Crystal	Space group	Case	Method	Remark	Result
La2Ni3IrGe4	P-4m2	-	DFT (r2SCAN)	-	field gradient Vzz (Ir) -7.28 ×10²¹ V/m²; field gradient's asymmetry (Ir) 0.00
antimony trisulfide (Sb2S3)	P-1	-	r2SCAN+SOC	-	undoped Seebeck coefficient (best conducting, 900 K) -793 μV/K; undoped Seebeck coefficient (second, 900 K) -110 μV/K; undoped Seebeck coefficient (third, 900 K) 166 μV/K
zinc-blende gallium nitride	F-43m	Ga_N	r2SCAN with HSE06 band edges	further charges may be stable	transition level above valence band (+4/+2) 0.85 eV; transition level below conduction band (+4/+2) 2.15 eV; transition level below conduction band (+1/0) 1.03 eV
La2Ni4IrGe3	P-4m2	-	DFT (r2SCAN)	-	universal anisotropy index 0.65